Simulation summary

rev-vdW-DF2 gives SiHBr adsorbed on W(110) a minimum bond length from adsorbed-species silicon to surface tungsten of 2.46 Å, a minimum bond length from adsorbed-species hydrogen to surface tungsten of 1.83 Å, a Si-H bond length of the adsorbed species of 1.74 Å and a Si-Br bond length of the adsorbed species of 2.23 Å.